Ca2CdCuO4 [Cmmm] by MACE-MPA-0 (machine-learned potential) → formation energy referenced to the P4/mmm phases of CaCuO2 and CaCdO2 6.230 meV/atom
Ca4Cd3CuO8 [I4/mmm, tetragonal] by MACE-MPA-0 (machine-learned potential) (remark: doubtful: the cell and its end members may not have kept one structure) → formation energy referenced to the P4/mmm phases of CaCuO2 and CaCdO2 5.455 meV/atom